First-principles data

[DFT-r2SCAN] SrY2Si2S8 [Cc]: enthalpy of formation = -1.69 eV/atom
[DFT-r2SCAN] CaLa4Y15 [P4/mmm]: enthalpy of formation = 0.06 eV/atom